Computed values

r²SCAN predicts that FeRh4Zn2Ge (P4/mmm, No. 123) has a site moments (Fe) of 3.47 μB and a site moments (Rh) of 0.33 μB.
r²SCAN gives LaMn4Ga8 (I4/mmm, No. 139) a field gradient Vzz (La) of 8.24 ×10²¹ V/m², a field gradient's asymmetry (La) of 0.05, a quadrupole coupling size (La) of 41.1 MHz, a highest NQR line (La) of 8.80 MHz, a field gradient Vzz (Mn) of -4.31 ×10²¹ V/m² and a field gradient's asymmetry (Mn) of 0.31.